When B4 Co5 Sr2 (Fmmm, orthorhombic) is calculated with r2SCAN meta-GGA, the DOS at E<sub>F</sub> is 0.45 per eV per atom.

When F6 K2 Mg1 Na1 (Fm-3m, cubic) is calculated with r2SCAN meta-GGA, the DOS at E<sub>F</sub> is 0.81 per eV per atom.

We ran r2SCAN meta-GGA on Ag5 Ca2 Mg1 (I4/mmm, tetragonal) and found that its DOS at E<sub>F</sub> is 0.34 per eV per atom.

We ran r2SCAN+rVV10 on Y2As (Pnma) and found that its DOS at E<sub>F</sub> is 0.56 per eV per atom.

When As1 Rh1 Zr2 (P2<sub>1</sub>/m, monoclinic) is calculated with r2SCAN meta-GGA, the DOS at E<sub>F</sub> is 0.71 per eV per atom.

When Hf1 In1 Y1 (P4/nmm, tetragonal) is calculated with r2SCAN meta-GGA, the DOS at E<sub>F</sub> is 0.61 per eV per atom.

We ran r2SCAN meta-GGA on Y2Au3Si2 (C2/m) and found that its DOS at E<sub>F</sub> is 0.28 per eV per atom.

When Ga1 Ru2 Sc4 Zn1 (R-3m, rhombohedral) is calculated with r2SCAN meta-GGA, the DOS at E<sub>F</sub> is 0.55 per eV per atom.

When Al3 Hf3 Ni1 Rh2 (P-62m, hexagonal) is calculated with r2SCAN meta-GGA, the DOS at E<sub>F</sub> is 0.56 per eV per atom.

We ran r2SCAN meta-GGA on B1 Ge2 Zr6 (P-62m, hexagonal) and found that its DOS at E<sub>F</sub> is 0.69 per eV per atom.

We ran r2SCAN meta-GGA on Hg1 Mg2 Pd3 (Cmmm, orthorhombic) and found that its DOS at E<sub>F</sub> is 0.24 per eV per atom.

We ran r2SCAN meta-GGA on Nb8W (I4/mmm) and found that its DOS at E<sub>F</sub> is 1.23 per eV per atom.

When La6CoRhIn2 (P-1) is calculated with r2SCAN meta-GGA, the DOS at E<sub>F</sub> is 0.86 per eV per atom.

When Y8BiSb5 (I-4) is calculated with r2SCAN+rVV10, the DOS at E<sub>F</sub> is 0.58 per eV per atom.

When CrIrAl5 (P4/mmm) is calculated with r2SCAN meta-GGA, the DOS at E<sub>F</sub> is 0.36 per eV per atom.

We ran r2SCAN meta-GGA on B2 Ir5 Sc2 V1 (P4/mbm, tetragonal) and found that its DOS at E<sub>F</sub> is 0.24 per eV per atom.